First-principles data

## Y₃C₂ in R3̄m
HSE06+D3(BJ) results
average volume per atom: 20.4 Å³/atom

## PtO2F in C2221
DFT (r2SCAN) results
remark: doubtful: two programs disagree under PBEsol
average volume per atom: 13.5 Å³/atom

## MnFe3 in Pm-3m
PET-OMAD-S (machine-learned potential) results
average volume per atom: 10.0 Å³/atom

## GeSi7C2 in R3m
DFT (r2SCAN) results
average volume per atom: 16.4 Å³/atom

## Nb₂Ru₃Al in Cmmm
OFR2 results
average volume per atom: 14.8 Å³/atom

## ordered PdSe₀.₇₅S₁.₂₅ in P3m1
r2SCAN+D3(BJ) results
average volume per atom: 18.2 Å³/atom

## GaAl2InAs2PSb in Pm
BEEF-vdW results
average volume per atom: 26.2 Å³/atom

## Tl₂TeCl₂Br₄ in I4/m
PET-OMat-S (machine-learned potential) results
average volume per atom: 35.1 Å³/atom

## TiTaCr₄ in F4̄3m
r2SCAN+rVV10 results
average volume per atom: 13.3 Å³/atom

## FeRh₃Al₂ in P4/mmm, uniaxially strained by +3% along [100]
SevenNet-l3i5 (machine-learned potential) results
average volume per atom: 13.3 Å³/atom

## LiNbPtZn in F-43m
LC-ωPBE results
average volume per atom: 14.0 Å³/atom

## TiCr₃ in Immm
DFT-PBEsol results
average volume per atom: 12.2 Å³/atom